{"compound": "Ti2Al3", "space_group": "P4/m", "system": "(110) surface, 4.4 Å film", "method": "PET-OMat-S (machine-learned potential)", "E_surf [J/m2]": 2.04}
{"compound": "MoRh2Co", "space_group": "I4/mmm", "method": "r2SCAN meta-GGA", "mean atomic volume [Å³/atom]": 13.5}
{"compound": "Pd₂Ge", "space_group": "#139", "system": "neutral vacant Pd site, 24-atom simulation cell", "method": "mBEEF", "DOS near E_F (about ±0.4 eV) [states/eV per atom]": 0.377}
{"compound": "Hf3NbCN2", "space_group": "Imm2", "method": "MACE-MPA-0 (machine-learned potential)", "lowest zone-centre optic mode frequency (negative when imaginary) [cm^-1]": 107.4}
{"compound": "SiSbSe₃", "space_group": "#148", "system": "nanosheet, 1L", "method": "SevenNet-0+D3(BJ) (machine-learned potential)", "heat of formation [eV atom⁻¹]": -0.29}
{"compound": "Ti4FePd3", "space_group": "P4/mmm", "system": "(110) surface, 10.0 Å film", "method": "HSE12s", "remark": "doubtful: it includes the strain energy of another functional's geometry", "E_surf [J/m2]": 1.97}
{"compound": "Y₅Si₃", "space_group": "#69", "method": "r2SCAN meta-GGA", "unit cell dimension a [angstrom]": 10.69, "lattice parameter b [angstrom]": 10.69, "lattice parameter c [angstrom]": 13.60}
{"compound": "CaHg", "system": "slab model of the (110) surface, ca. 10 Å thick, outermost mercury exchanged for zinc", "method": "DFT (PBEsol)", "work function Φ [eV]": 3.13}
{"compound": "Ba3Sc2TaO9", "space_group": "P-3m1", "system": "neutral Sc vacancy, 30-atom cell", "method": "DFT (PBEsol)", "DOS near E_F (about ±0.4 eV) [states/eV per atom]": 0.880}
{"compound": "Mn2Ga2Se5", "space_group": "P-3m1", "system": "sheet, 1 layer", "method": "r2SCAN+rVV10", "remark": "not the ground state", "DOS near E_F (about ±0.2 eV) [states/eV per atom]": 0.053, "maximum spin magnetic moment on a single atom [μB]": 4.524}
{"compound": "CoGa₃(100) surface", "space_group": "#136", "system": "t_film = 15.5 Å", "method": "DFT (PBEsol)", "mean nearest-neighbor separation [angstrom]": 2.351, "film thickness (nucleus to nucleus) [angstrom]": 14.25, "min. internuclear distance [angstrom]": 2.293}
{"compound": "Mg2AlGaTe2Se3", "space_group": "C2/m", "method": "PET-OMAD-S+D3(BJ) (machine-learned potential)", "bulk modulus B_0 [GPa]": 45}
{"compound": "Ca₃Mg₄Sc", "space_group": "#123", "system": "substitutional Eu on the Ca site (next to 5 Ca, 8 Mg and 1 Sc), sublattice concentration 1/12", "method": "r2SCAN meta-GGA", "remark": "doubtful: it includes the strain energy of another functional's geometry", "energy of substitution [eV]": -0.08}
{"compound": "Y₃RhNi(010) surface", "space_group": "#11", "system": "t_film = 11.8 Å", "method": "r2SCAN meta-GGA", "E_surf [J/m2]": 1.22}
{"compound": "Mo2Ru3Co3", "space_group": "Amm2", "system": "neutral Mo vacancy (site 1 of 2), 32-atom cell", "method": "DFT (PBEsol)", "DOS near E_F (about ±0.4 eV) [states/eV per atom]": 1.094}
{"compound": "TaNbGe", "space_group": "#62", "method": "r2SCAN meta-GGA", "heat of formation [eV atom⁻¹]": -0.47}
{"compound": "La9AlSn2", "space_group": "P4/mmm", "system": "As substituting for Sn, 1 in 4", "method": "MACE-MPA-0 (machine-learned potential)", "energy of substitution [eV]": -0.31}
{"compound": "BeZnI4", "space_group": "C2", "system": "Te substituting for I, 1 in 24", "method": "BEEF-vdW", "theoretical largest gap near E_F [eV]": 2.143, "theoretical energy gap between occupied and unoccupied states [eV]": 0.836}
{"compound": "PrAl₂Si₂", "space_group": "#164", "method": "PBEsol+SOC", "theoretical band gap E_g [eV]": 0.00}
{"compound": "CaAuF₄", "space_group": "#140", "system": "neutral vacant Au site, 24-atom simulation cell", "method": "r2SCAN meta-GGA", "remark": "doubtful: the average over energy may be far from the value at the Fermi level itself, and can even change the other way", "DOS near E_F (about ±0.4 eV) [states/eV per atom]": 0.315}
{"compound": "Ta₂MoSi₂(100) surface", "space_group": "#127", "system": "t_film = 6.5 Å", "method": "HSE03", "ionization energy [eV]": 4.62}
{"compound": "In₅N₂P₂Sb(100) surface", "space_group": "#119", "system": "t_film = 5.9 Å", "method": "HISS", "DOS near E_F (about ±0.2 eV) [states/eV per atom]": 0.106}
{"compound": "FeIr2Ni8", "space_group": "C2/m", "system": "(001) surface, 10.9 Å film", "method": "HSE06 hybrid DFT", "remark": "doubtful: the run may have ended in a false, metastable or unconverged electronic or spin state", "DOS near E_F (about ±0.2 eV) [states/eV per atom]": 0.219, "spin polarization around the Fermi energy [%]": 7.56}
{"compound": "ordered SnS₁.₂₅Se₀.₂₅Te₀.₅", "space_group": "#6", "system": "substitutional P on the S site (site 3 of 5), sublattice concentration 1/10", "method": "HSE06+D3(BJ)", "DOS near E_F (about ±0.4 eV) [states/eV per atom]": 0.130}
{"compound": "1T-SiTe₂", "system": "substitutional Al on the Si site, 6.25% Al doping", "method": "r2SCAN+D3(BJ)", "DOS near E_F (about ±0.4 eV) [states/eV per atom]": 0.411}
{"compound": "ZrMoO₄", "space_group": "#65", "method": "HSE06 hybrid DFT", "magnetization M [μ_B/atom]": 0.33}
{"compound": "Ti₂WCu₄Al(010) surface", "space_group": "#11", "system": "t_film = 5.0 Å", "method": "AM05", "remark": "doubtful: it includes the strain energy of another functional's geometry", "E_surf [J/m2]": 2.32}
{"compound": "AgTl₂AsSe₄", "space_group": "#1", "system": "substitutional Hg on the Ag site, sublattice concentration 1/4", "method": "DFT (PBEsol)", "energy of substitution [eV]": 0.54}
{"compound": "ordered Ba₀.₅Sr₀.₅RuO₃(100) surface", "space_group": "#121", "system": "t_film = 5.6 Å", "method": "HSE06 hybrid DFT", "remark": "doubtful", "theoretical band gap E_g [eV]": 1.00}
{"compound": "ScAgTe₂", "space_group": "#164", "method": "DFT (PBEsol)", "theoretical band gap E_g [eV]": 0.00}
{"compound": "Sn₄Si₃C", "space_group": "#8", "method": "DFT (PBEsol)", "DOS near E_F (about ±0.4 eV) [states/eV per atom]": 0.151}
{"compound": "NiAlNO", "space_group": "P4/nmm", "system": "(101) surface, 9.4 Å film", "method": "HSE06 hybrid DFT", "theoretical band gap E_g [eV]": 0.00}